Computed values

* bare W(110) slab, reaction [C8H17S]* + MoCl5 → Cl* + [C8H17S]MoCl4* at a full inhibitor layer of 1-octanethiol (bound by OctSH → C8H17S* + ½ H2; 6.1 per nm²), less one molecule per cell,, 1.48 nm² of surface per supercell: rev-vdW-DF2//r2SCAN+rVV10 (remark: not checked against measurements) reaction energy with the products still adsorbed, referenced to the separated reactants -3.47 eV
* amorphous HfO2 film surface with an areal OH density of 6.7/nm², reaction O-H* + ZrCp(NMe2)3 → O-Zr(C5H5)(NMe2)2* + HNMe2 (ZrCp(NMe2)3 = (cyclopentadienyl)tris(dimethylamido)zirconium) at a full inhibitor layer of (dimethylamino)trimethylsilane (bound by SiMe3(NMe2) + H* → SiC3H9* + C2H7N; 2.5 per nm²), 1.19 nm² of surface per supercell: HSE06-D3(BJ)//r2SCAN+rVV10 (remark: not checked against measurements; a surface atom is drawn up, over an unknown barrier; one patch of a glass that a learned potential made) reaction energy with the products still adsorbed, referenced to the separated reactants 0.37 eV
* bare Ru(0001) slab, reaction C2H5S* → C2H5* + S* at a full inhibitor layer of diethyl disulfide (bound by Et2S2 → 2 C2H5S*; 2.5 per nm²), 1.57 nm² of surface per supercell: r2SCAN+rVV10 (remark: this method missed its lab check on layers' densities and losses; the products may lie far above their lowest places) reaction energy before product desorption 0.09 eV
* amorphous SiO2 film surface with an areal OH density of 4.1/nm², reaction O-[C3H9Si]* + LaCp3 → O-La(C5H5)2* + [C3H9Si]C5H5 (LaCp3 = tris(cyclopentadienyl)lanthanum) at a full inhibitor layer of (dimethylamino)trimethylsilane (bound by SiMe3(NMe2) + H* → SiC3H9* + C2H7N; 2.8 per nm²), 1.45 nm² of surface per supercell: ωB97M-V//r2SCAN+rVV10 (remark: not checked against measurements; one patch of a glass that a learned potential made; the slab has a lower form) reaction energy with the products still adsorbed, referenced to the separated reactants 0.51 eV, overall reaction energy, separated reactants to separated products 0.67 eV
* bare Pt(111) slab, reaction C4H10O3P* → C4H9O3P + H* at a full inhibitor layer of butylphosphonic acid (bound by BuPO3H2 → PC4H10O3* + ½ H2; 4.8 per nm²), 1.67 nm² of surface per supercell: rev-vdW-DF2//r2SCAN+rVV10 (remark: r2SCAN+rVV10 missed its lab check on layers' densities and losses; other bonds change too; the reference surface relaxed to a lower form) reaction energy including product desorption 2.91 eV, energy cost of desorbing the volatile by-product 2.35 eV
* Si(100)-(2×1), with one NH2 and one H on each dimer, and every NH2 on the same side of the row, reaction [C4H9S]* + MoO2Cl2 → Cl* + [C4H9S]MoO2Cl at a full inhibitor layer of butanethiol (bound by BuSH + NH2* → C4H9S* + NH3; 3.4 per nm²), 1.18 nm² cell: HSE06-D3(BJ)//r2SCAN+rVV10 (remark: not checked against measurements) reaction energy with the products still adsorbed, referenced to the separated reactants -0.65 eV, overall reaction energy, separated reactants to separated products 0.26 eV
* pristine TiN(100), reaction [C6H6N]* + Ru(chd)(CO)3 → [C6H6N]Ru(chd)(CO)2* + CO (Ru(chd)(CO)3 = tricarbonyl(1,3-cyclohexadiene)ruthenium) at a full inhibitor layer of aniline (bound by aniline → C6H6N* + ½ H2; 4.5 per nm²), less one molecule per cell,, 1.78 nm² of surface per supercell: r2SCAN+rVV10 (remark: not checked against measurements) reaction energy with the products still adsorbed, referenced to the separated reactants 0.73 eV
* bare Cu(111) slab, reaction [C4H9S]* + Co(CO)3(NO) → [C4H9S]Co(CO)2(NO)* + CO at a full inhibitor layer of butanethiol (bound by BuSH → C4H9S* + ½ H2; 6.1 per nm²), less one molecule per cell,, 1.48 nm² of surface per supercell: rev-vdW-DF2//r2SCAN+rVV10 (remark: not checked against measurements) reaction energy with the products still adsorbed, referenced to the separated reactants 1.06 eV, overall reaction energy, separated reactants to separated products 0.94 eV